At the r2SCAN+rVV10 and r2SCAN level, monoclinic Ge2 Hg3 K2 S8 (C2, no. 5) shows a frequency of the strongest IR mode of 311 1/cm, an IR intensity of the most intense mode of 523 km/mol, a total infrared intensity of 3705 km/mol and a highest infrared-active longitudinal optical mode frequency of 428 1/cm.

At the r2SCAN level, O3-NaRhO2 shows a frequency of the strongest IR mode of 510 1/cm, an IR intensity of the most intense mode of 1491 km/mol, a total infrared intensity of 1806 km/mol and a highest infrared-active longitudinal optical mode frequency of 621 1/cm.

According to r2SCAN, GaAsO3 (Cm) has a frequency of the strongest IR mode of 621 1/cm, an IR intensity of the most intense mode of 737 km/mol, a total infrared intensity of 3347 km/mol and a highest infrared-active longitudinal optical mode frequency of 775 1/cm.

At the r2SCAN level, monoclinic Li2PtO3 (lithium platinate) (C2/m, no. 12) shows a frequency of the strongest IR mode of 517 1/cm, an IR intensity of the most intense mode of 560 km/mol, a total infrared intensity of 3622 km/mol and a highest infrared-active longitudinal optical mode frequency of 667 1/cm.

According to r2SCAN+U and HSE06, Ruddlesden–Popper Sr2FeO3F has a frequency of the strongest IR mode of 326 1/cm, an IR intensity of the most intense mode of 1669 km/mol, a total infrared intensity of 4483 km/mol and a highest infrared-active longitudinal optical mode frequency of 677 1/cm.

According to r2SCAN+rVV10 and HSE06, orthorhombic Co1 Cs2 S2 (Ibam, no. 72) has a frequency of the strongest IR mode of 267 1/cm, an IR intensity of the most intense mode of 497 km/mol, a total infrared intensity of 1020 km/mol and a highest infrared-active longitudinal optical mode frequency of 329 1/cm.

At the r2SCAN level, monoclinic Lu1 O8 Rb1 S2 (P2/c, no. 13) shows a frequency of the strongest IR mode of 1112 1/cm, an IR intensity of the most intense mode of 2244 km/mol, a total infrared intensity of 6899 km/mol and a highest infrared-active longitudinal optical mode frequency of 1300 1/cm.

According to r2SCAN, monoclinic GaP3O9 (gallium metaphosphate) (P21/c, no. 14) has a frequency of the strongest IR mode of 969 1/cm, an IR intensity of the most intense mode of 1673 km/mol, a total infrared intensity of 9771 km/mol and a highest infrared-active longitudinal optical mode frequency of 1347 1/cm.

At the r2SCAN+rVV10 and r2SCAN level, monoclinic Al1 Ga1 Se3 (Cc, no. 9) shows a frequency of the strongest IR mode of 407 1/cm, an IR intensity of the most intense mode of 255 km/mol, a total infrared intensity of 1399 km/mol and a highest infrared-active longitudinal optical mode frequency of 430 1/cm.

At the r2SCAN+U and HSE06 level, monoclinic Cr1 La1 O6 Sb1 (Cc, no. 9) shows a frequency of the strongest IR mode of 409 1/cm, an IR intensity of the most intense mode of 1170 km/mol, a total infrared intensity of 8443 km/mol and a highest infrared-active longitudinal optical mode frequency of 743 1/cm.

According to r2SCAN, trigonal MgTa2O6 (magnesium tantalate) (P321, no. 150) has a frequency of the strongest IR mode of 283 1/cm, an IR intensity of the most intense mode of 1589 km/mol, a total infrared intensity of 13222 km/mol and a highest infrared-active longitudinal optical mode frequency of 854 1/cm.

At the r2SCAN level, orthorhombic Nd2WO6 (neodymium oxytungstate) (P212121, no. 19) shows a frequency of the strongest IR mode of 350 1/cm, an IR intensity of the most intense mode of 1172 km/mol, a total infrared intensity of 10049 km/mol and a highest infrared-active longitudinal optical mode frequency of 834 1/cm.

At the r2SCAN+rVV10 and r2SCAN level, tetragonal Ba4 K1 O1 Sb3 (I4/mcm, no. 140) shows a frequency of the strongest IR mode of 267 1/cm, an IR intensity of the most intense mode of 1167 km/mol, a total infrared intensity of 3037 km/mol and a highest infrared-active longitudinal optical mode frequency of 326 1/cm.

According to r2SCAN, monoclinic Ag2 Mg1 S1 Se3 Si1 (Cm, no. 8) has a frequency of the strongest IR mode of 469 1/cm, an IR intensity of the most intense mode of 560 km/mol, a total infrared intensity of 2208 km/mol and a highest infrared-active longitudinal optical mode frequency of 496 1/cm.

According to PBEsol, monoclinic GdTaO4 (gadolinium tantalate) (P2/c, no. 13) has a frequency of the strongest IR mode of 639 1/cm, an IR intensity of the most intense mode of 1210 km/mol, a total infrared intensity of 6151 km/mol and a highest infrared-active longitudinal optical mode frequency of 810 1/cm.

According to r2SCAN, orthorhombic CaH4C4O6 (calcium tartrate) (C2221, no. 20) has a frequency of the strongest IR mode of 3254 1/cm, an IR intensity of the most intense mode of 3238 km/mol, a total infrared intensity of 10065 km/mol and a highest infrared-active longitudinal optical mode frequency of 3321 1/cm.

At the r2SCAN+rVV10 and r2SCAN level, monoclinic Cl2 Cs1 Cu2 I1 (P21/m, no. 11) shows a frequency of the strongest IR mode of 228 1/cm, an IR intensity of the most intense mode of 84.4 km/mol, a total infrared intensity of 382 km/mol and a highest infrared-active longitudinal optical mode frequency of 245 1/cm.

At the r2SCAN and HSE06 level, tetragonal SrCu2(BO3)2 (SCBO) (I-42m, no. 121) shows a frequency of the strongest IR mode of 1332 1/cm, an IR intensity of the most intense mode of 3524 km/mol, a total infrared intensity of 7095 km/mol and a highest infrared-active longitudinal optical mode frequency of 1424 1/cm.

At the r2SCAN level, half-Heusler LiGaSi shows a frequency of the strongest IR mode of 326 1/cm, an IR intensity of the most intense mode of 473 km/mol, a total infrared intensity of 759 km/mol and a highest infrared-active longitudinal optical mode frequency of 349 1/cm.

At the r2SCAN and HSE06 level, hexagonal Ca1 Fe1 O1 S1 (P63mc, no. 186) shows a frequency of the strongest IR mode of 342 1/cm, an IR intensity of the most intense mode of 746 km/mol, a total infrared intensity of 2366 km/mol and a highest infrared-active longitudinal optical mode frequency of 684 1/cm.

At the r2SCAN level, triclinic Ag1 Ga1 S5 Zn3 (P1, no. 1) shows a frequency of the strongest IR mode of 257 1/cm, an IR intensity of the most intense mode of 246 km/mol, a total infrared intensity of 2648 km/mol and a highest infrared-active longitudinal optical mode frequency of 383 1/cm.

According to r2SCAN, cubic Sr(NO3)2 (strontium nitrate) (Pa-3, no. 205) has a frequency of the strongest IR mode of 1385 1/cm, an IR intensity of the most intense mode of 3323 km/mol, a total infrared intensity of 4070 km/mol and a highest infrared-active longitudinal optical mode frequency of 1480 1/cm.

At the r2SCAN+U and HSE06 level, monoclinic Mo1 O6 Sc1 Sr2 (P21/c, no. 14) shows a frequency of the strongest IR mode of 568 1/cm, an IR intensity of the most intense mode of 1486 km/mol, a total infrared intensity of 14041 km/mol and a highest infrared-active longitudinal optical mode frequency of 770 1/cm.

According to r2SCAN+rVV10 and r2SCAN, tetragonal Cd4 S1 Se2 Te1 (I-42m, no. 121) has a frequency of the strongest IR mode of 173 1/cm, an IR intensity of the most intense mode of 417 km/mol, a total infrared intensity of 1570 km/mol and a highest infrared-active longitudinal optical mode frequency of 285 1/cm.

According to r2SCAN, La3(SeO3)4F (P63mc) has a frequency of the strongest IR mode of 674 1/cm, an IR intensity of the most intense mode of 3264 km/mol, a total infrared intensity of 11569 km/mol and a highest infrared-active longitudinal optical mode frequency of 862 1/cm.

In experiments on GaAs (F-43m), the zone-centre LO phonon is 36.7 meV (zincblende). At the r2SCAN level, zinc blende gallium arsenide shows a frequency of the strongest IR mode of 265 1/cm, an IR intensity of the most intense mode of 373 km/mol, a total infrared intensity of 373 km/mol and a highest infrared-active longitudinal optical mode frequency of 287 1/cm.

At the r2SCAN+rVV10 and r2SCAN level, monoclinic Au2 Ca1 F12 (C2, no. 5) shows a frequency of the strongest IR mode of 569 1/cm, an IR intensity of the most intense mode of 530 km/mol, a total infrared intensity of 2465 km/mol and a highest infrared-active longitudinal optical mode frequency of 677 1/cm.

At the r2SCAN+U and HSE06 level, monoclinic Ag1 F8 Ni2 Zn1 (C2/m, no. 12) shows a frequency of the strongest IR mode of 402 1/cm, an IR intensity of the most intense mode of 706 km/mol, a total infrared intensity of 2729 km/mol and a highest infrared-active longitudinal optical mode frequency of 566 1/cm.

At the r2SCAN+rVV10 and r2SCAN level, Ce(SO4)2·4H2O (Fddd) shows a frequency of the strongest IR mode of 3289 1/cm, an IR intensity of the most intense mode of 11196 km/mol, a total infrared intensity of 35936 km/mol and a highest infrared-active longitudinal optical mode frequency of 3473 1/cm.

According to r2SCAN, tetragonal Bi1 Cu2 O2 S2 Y1 (P4mm, no. 99) has a frequency of the strongest IR mode of 332 1/cm, an IR intensity of the most intense mode of 2645 km/mol, a total infrared intensity of 6404 km/mol and a highest infrared-active longitudinal optical mode frequency of 556 1/cm.

At the r2SCAN level, InNbTeO5(TeO3) (Pca21) shows a frequency of the strongest IR mode of 589 1/cm, an IR intensity of the most intense mode of 2071 km/mol, a total infrared intensity of 14815 km/mol and a highest infrared-active longitudinal optical mode frequency of 922 1/cm.

At the r2SCAN+rVV10 and r2SCAN level, Bi2Te3 (R3m) shows a frequency of the strongest IR mode of 77 1/cm, an IR intensity of the most intense mode of 1109 km/mol, a total infrared intensity of 1546 km/mol and a highest infrared-active longitudinal optical mode frequency of 147 1/cm.